PBEsol gives cubic RbCdF3 in Pm-3m (on the lattice of CsCdF3) a lowest zone-center optical phonon frequency (negative if imaginary) of 45.41 cm-1 and a one-third of the trace of the high-frequency dielectric tensor of 2.440.